Simulation summary

compound & case & method & remark & segregation energy from a substitutional site in bulk NiSi2 (negative if bound) (most stable site) [eV] \\
\hline
Co substituting for Si at the Σ5 (310)[001] symmetric tilt grain boundary in fluorite NiSi$_2$ & one solute atom per 0.92 nm² & r²SCAN & not checked against measurements & -0.03 \\